Simulation summary

Within r2SCAN on HSE06 geometries, interstitial Ta in β-Si3N4 (space group P63/m) (charge 0, spin 1/2, about S6 symmetry, nucleus: N with 3 Si at 1.72 to 1.74 Å, 3.34 Å from the atom with the most spin, mean of 6 alike) (remark: in a test radical the isotropic part was over 25% off the all-electron value) is found to have a ¹⁴N Fermi contact hyperfine constant of 2.95 MHz and a ¹⁴N anisotropic hyperfine constant b (A∥ = a + 2b) of 0.66 MHz.